First-principles data

Task: estimate the HSE06-D3(BJ)//r²SCAN+rVV10 result for the reaction N-H* + N-SiH(NMe2)2* → (N)2SiH(NMe2)* + HNMe2 (later ligand exchange; following N-H* + SiH(NMe2)3 → N-SiH(NMe2)2* + HNMe2; the grafted Si is bonded to one NH of the surface) on β-Si3N4(0001) with 6.0 NH2 and 6.0 NH per nm² (1.50 nm² cell) (remark: not checked against measurements; may be largely strain).
Answer: reaction energy to the separated products 1.38 eV, reaction energy, final state = products on the surface before desorption 1.08 eV and desorption energy E_des (gaseous product) 0.31 eV

Q: What does PBEsol on HSE06 geometries give for a nearest-neighbor F_i–F_i pair in GaN (charge -1, spin 1/2, about Cs symmetry, nucleus: N with 4 Ga at 1.92 to 1.97 Å, 2.69 Å from the atom with the most spin, mean of 2 alike)?
A: The ¹⁴N isotropic hyperfine coupling constant is 8.68 MHz, the b(¹⁴N) in A∥ = a + 2b is 3.22 MHz, the e²Qq/h (¹⁴N) is -0.46 MHz and the site spin magnetisation (Voronoi-cell integration) is 0.059 electrons.

Q: What does rev-vdW-DF2 give for adsorbed CH3CHC(C)O on Ru(10-15)?
A: The closest C(ads)–Ru(surf) contact is 2.03 angstrom, the closest O(ads)–Ru(surf) contact is 2.00 angstrom, the longest intra-adsorbate C-C bond length is 1.51 angstrom, the intramolecular C–O bond length of the adsorbed species is 1.34 angstrom and the intramolecular C–H bond length of the adsorbed species is 1.10 angstrom.

Task: estimate the transition-state theory on HSE06-D3(BJ)//r²SCAN+rVV10 result for the reaction O-H* + MoO2Cl2 → O-MoO2Cl* + HCl at a full inhibitor layer of butylphosphonic acid (bound by BuPO3H2 + OH* → PC4H10O3* + H2O; 3.4 per nm²), less one molecule per cell, on a-TiO2 slab with 4.1 surface OH per nm² (1.46 nm² surface unit cell, gas-phase pressure of 10 Pa) (remark: not checked against measurements; a lower path may exist; an unconfirmed saddle; one patch of a glass that a learned potential made; the reference layer relaxed to a lower form; the separated products may be too high; with estimated vibrations).
Answer: log10 of the site-normalized net reaction rate in s⁻¹ at 250 °C, with competing channels neglected -6.2, log10 of the site-normalized net reaction rate in s⁻¹ at 400 °C, with competing channels neglected -4.4 and log10 of the site-normalized net reaction rate in s⁻¹ at 550 °C, with competing channels neglected -3.4

Q: What does optB88-vdW//r²SCAN+rVV10 give for Mo(CO)6 adsorbed on a full inhibitor layer of butylphosphonic acid (bound by BuPO3H2 + OH* → PC4H10O3* + H2O; 5.4 per nm²) on a-Al2O3 slab with 7.2 surface OH per nm² (surface cell area 1.11 nm²) (remark: not checked against measurements; one patch of a glass that a learned potential made; the reference layer relaxed to a lower form; the slab has a lower form)?
A: The molecular E_ads, negative for exothermic adsorption is -0.64 eV.

Task: estimate the r²SCAN result for an H atom (neighbours Ga at 1.57 Å (which has 3 O), In at 2.06 Å (5 O); nearest O at 2.49 and 2.55 Å) at interstitial H (charge -1; as H on metal; nearest metals Ga at 1.6 Å, In at 2.1 Å, In at 2.7 Å, Zn at 3.3 Å and In at 3.4 Å) in amorphous InGaZnO4 (remark: such values missed their lab check, which had only other elements; a learned potential made the glass; usually not the lowest form at this charge).
Answer: ²H C_Q 0.083 MHz and quadrupole asymmetry parameter η 0.25

Task: estimate the r²SCAN result for wz-AlN:Ca,Ge with 12.5% Ca and 12.5% Ge as percentages of all cation sites (stress-free, Al36Ca6Ge6N48 SQS supercell, one configuration) (remark: the same calculation in r2SCAN+rVV10 missed its lab check).
Answer: electromechanical coupling factor kt² 5.7 %

Task: estimate the LDA result for monoclinic P21/c Hf0.5Zr0.5O2 with 6.25% cation-site Sc doping and 1.56% of O sites vacant for charge compensation (epitaxially strained to the (001) plane of the polar phase at +2% biaxial strain, in its own lowest-energy orientation, single Hf15Zr15Sc2O63 SQS) (remark: not checked against measurements).
Answer: smallest pseudocubic lattice constant 5.091 angstrom, intermediate pseudocubic lattice constant 5.096 angstrom and largest pseudocubic lattice parameter 5.291 angstrom